DFT results

[r2SCAN+rVV10] initially clean amorphous Al2O3 with 5.4 O atoms per nm² replaced by S, in-plane supercell area: 1.11 nm2 (remark: a rebuilt layer, which a real surface needn't reach; from a provisional projection; one patch of a glass that a learned potential made): mean S-Al ICOHP (added S bonded to 2 Al) = -6.69 eV, mean S-Al bond order ICOBI (added S bonded to 2 Al) = 0.93